Computed values

[DFT-r2SCAN] CsRbIn2Br6 (space group Cm): avg. distance from Cs to its 8 NNs = 3.768 Å, avg. distance from Rb to its 8 NNs = 3.665 Å
[DFT-r2SCAN] Cs2KAg3C6 (space group C2/m): avg. distance from Cs to its 8 NNs = 3.396 Å, avg. distance from K to its 8 NNs = 3.227 Å